| Formula | Symmetry | Case | Theory | Remark | Result |
|---|---|---|---|---|---|
| Cs2MoO2S2(001) surface | No. 15 | 13.1 Å thick | HSE06 | - | calculated energy band gap 3.5 eV |
| ZrGe3 | - | film with its surfaces parallel to the (001) planes, ≈10 Å thick, Zr → Sc substitution at the outermost Zr sites | PBEsol | - | DOS within ~0.2 eV of E_F 0.432 states/eV per atom |
| Ti2Co3Al(100) surface | No. 65 | 8.2 Å thick | r2SCAN | doubtful | workfunction 4.5 eV |
| GdAl2Si2 | No. 164 | - | EV93 | - | total magnetic moment per atom 1.4 μ_B/atom |